DFT results

[r2SCAN meta-GGA] Ca2RhIrO6 (C2/m, monoclinic): TD-DFT optical penetration depth δp at λ = 30.4 nm = 10.9 nm, TD-DFT optical penetration depth δp at λ = 58.4 nm = 7.6 nm, TDDFT reflectance at 30.4 nm = 4.12 %, TDDFT reflectance at 58.4 nm = 8.4 %
[r2SCAN meta-GGA] Li2RuO3 (lithium ruthenate) (C2/m, monoclinic): TD-DFT optical penetration depth δp at λ = 30.4 nm = 16.0 nm, TD-DFT optical penetration depth δp at λ = 58.4 nm = 5.8 nm, TDDFT reflectance at 30.4 nm = 1.31 %, TDDFT reflectance at 58.4 nm = 17.9 %
[r2SCAN meta-GGA] GdNpTe4 (Imm2, orthorhombic): TD-DFT optical penetration depth δp at λ = 30.4 nm = 30.0 nm, TD-DFT optical penetration depth δp at λ = 58.4 nm = 39.6 nm, TDDFT reflectance at 30.4 nm = 0.28 %, TDDFT reflectance at 58.4 nm = 1.45 %
[r2SCAN meta-GGA] perovskite CaRhO3 (Pnma, orthorhombic): TD-DFT optical penetration depth δp at λ = 30.4 nm = 9.8 nm, TD-DFT optical penetration depth δp at λ = 58.4 nm = 7.7 nm, TDDFT reflectance at 30.4 nm = 4.03 %, TDDFT reflectance at 58.4 nm = 8.4 %